First-principles data

compound; space group; case; method; remark; result
Pb5Sn3SSe7; Pm; -; r2SCAN; -; "length of lattice vector a 7.591 Å; unit-cell edge length b 4.297 Å; lattice constant c 14.32 Å"
CaPtAl4 (110) surface; Cmcm; 12.1 Å thick film; r²SCAN+SOC; -; specific surface energy 1.31 J/m²
Ba2Pt3; Cmce; (110) surface, 4.9 Å film; AM05; -; ionization energy 2.43 eV
VNi14Ge; P4/mmm; neutral Ge(Ni) defect (site 4 of 5), supercell of 32 atoms; r2SCAN; doubtful; "electronic density of states near the Fermi level (within about 0.4 eV) 0.947 states/eV per atom; spin polarization near EF -55.50 %; total spin moment ms of the cell 10.04 μB; maximum site-projected spin moment 0.891 μB"
Cd2ZnSeTe2; Cmc21; -; r2SCAN; -; calculated min. direct gap 1.303 eV
Fe2Ir3 (10-11) surface; R-3m; 6.9 Å thick film; r2SCAN; -; "mean nearest-neighbour distance 2.501 Å; film thickness t from the outermost nuclear positions 6.308 Å; smallest interatomic separation 2.460 Å"
Ag2HgGeTe4; I-4; Cd(Ag) defect (site 1 of 2), 1-in-8 replacement; r²SCAN+rVV10; -; substitutional energy -0.28 eV
tetragonal strontium hafnium oxide; I4/mcm; Ru(Hf) defect, 1-in-6 replacement; r2SCAN; -; "total spin moment ms of the cell 2 μB; maximum site-projected spin moment 1.271 μB"